Calculated properties

triclinic TiLi2GeO5 [P1, No. 1]
functional: r2SCAN
net magnetization: 0.0 μB per atom

trigonal ordered Cs0.5K0.5H [P3m1, No. 156]
functional: r²SCAN+rVV10
net magnetization: 0.0 μB per atom

tetragonal Pd4Rb3F12 [P4/mmm, No. 123]
functional: r2SCAN
net magnetization: 0.0 μB per atom

monoclinic BeSiTe3 [C2/m, No. 12]
functional: r²SCAN+rVV10
net magnetization: 0.0 μB per atom

montroseite vanadium oxyhydroxide
functional: r²SCAN+U+rVV10
net magnetization: 0.5 μB per atom

CaCu2Se2 [P-3m1]
functional: r²SCANh
net magnetization: 0.0 μB per atom

CaYRh4Ge4 [P4/mmm]
functional: r2SCAN
net magnetization: 0.0 μB per atom

ScOsB2 [Pnma]
functional: r2SCAN
net magnetization: 0.0 μB per atom